{"formula": "La4Sb2AsP", "sg": "P2/m", "xc": "r2SCAN+rVV10", "mean Bader charge (La) [e]": 1.64, "mean Bader charge (Sb) [e]": -1.56, "mean Bader charge (As) [e]": -1.69, "mean Bader charge (P) [e]": -1.75}
{"formula": "hexagonal ZrTiAs2", "sg": "P63mc, hexagonal", "xc": "r2SCAN meta-GGA", "field gradient Vzz (Zr) [×10²¹ V/m²]": -2.82, "field gradient's asymmetry (Zr)": 0.00, "quadrupole coupling size (Zr) [MHz]": 12.0, "highest NQR line (Zr) [MHz]": 3.60, "field gradient Vzz (Ti) [×10²¹ V/m²]": -1.96, "field gradient's asymmetry (Ti)": 0.00}
{"formula": "Pd(PO4)(OH)", "sg": "P-1", "xc": "r2SCAN meta-GGA", "volume [Å³ per atom]": 10}
{"formula": "tetragonal K2In3", "sg": "I4/mmm, tetragonal", "xc": "r2SCAN shifted to the HSE06 gap", "refractive index at 589 nm (across c)": 4.09, "refractive index at 589 nm (along c)": 3.75}
{"formula": "BaFe2Al3", "sg": "Cmcm", "xc": "r2SCAN meta-GGA", "mean Bader basin volume (Ba) [Å³]": 26.7, "mean Bader basin volume (Fe) [Å³]": 20.9, "mean Bader basin volume (Al) [Å³]": 16.2}
{"formula": "Ba2Au3Zn2", "sg": "Cmcm", "xc": "r2SCAN meta-GGA", "width of hyperbolic range [eV]": 0.00, "mean interband ε2 from 800 to 2500 nm": 38}
{"formula": "monoclinic CsAg2AuS2", "sg": "C2/m, monoclinic", "xc": "r2SCAN+rVV10 shifted to the HSE06 gap", "refractive index at long wavelengths": 2.31, "electronic permittivity": 5.34, "refractive index at 589 nm": 2.48, "birefringence at long wavelengths": 0.222, "birefringence at 589 nm": 0.320, "Abbe number": 9.1}
{"formula": "tetragonal Ti4Ir5Ga", "sg": "P4/mmm, tetragonal", "xc": "r2SCAN meta-GGA", "interband ε2 (3 eV)": 23, "interband ε2 (5 eV)": 14}